When a surface W atom (bonded to 2 O, H and 10 W; 1.2 Å below the adsorbate-free surface's top heavy atom; one of 2 alike) beside the adsorbed product of the step H2 → H* + H* (H2 dissociates at a bond to H) on W(110), with half a layer of O in threefold hollows (2×1) (coverage 0.88 per nm²) is calculated with r2SCAN ΔSCF on r2SCAN+rVV10 geometries (remark: its lab check passed, but had no case like this; the product may have lower forms), the BE(W 4f7/2) relative to the Fermi edge with single-line experimental calibration is 31.81 eV, the W 4f7/2 binding energy shift relative to the substrate peak is 0.42 eV, the initial-state contribution to the W 4f7/2 core-level shift relative to the substrate peak is 0.55 eV and the W 4f7/2 final-state shift vs. the substrate line is -0.13 eV.